Computed values

Compound & Symmetry & System & Functional & Remark & Result \\
\hline
Ni3AgCu2 & P3m1 & - & EAM (force field) & without LO-TO splitting & highest zone-center phonon 280 cm⁻¹ \\
triclinic CuAg3Si2Se6 & P1 & at 6 GPa & HSE06 & - & theoretical band gap 1.4 eV \\
rhombohedral Ga4BP5 & R3m & - & PET-OMat-S (machine-learned potential) & - & bulk modulus 84 GPa \\
tetragonal Sb5Se2 & I4/mmm & - & rVV10 & doubtful & density of states within about 0.2 eV of the Fermi level 0.567 states/eV per atom \\